PBEsol ΔSCF on r2SCAN+rVV10 geometries gives a C atom (in C12H33HfN4; bonded to 3 H and N; 2.3 Å above the adsorbate-free surface's top heavy atom; one of 2 alike) of reacted Hf(NEtMe)4 (turned into C12H33HfN4 (with H from the slab, on O)) on SiO<sub>2</sub>(0001) (α-quartz, 9.7 geminal silanols/nm²) (coverage 0.70 per nm²) (remark: its lab check passed, but had no case like this; other products may be lower) a core-level C 1s binding energy (from the vacuum level of the adsorbate-free surface, calibrated to one measured line) of 290.75 eV.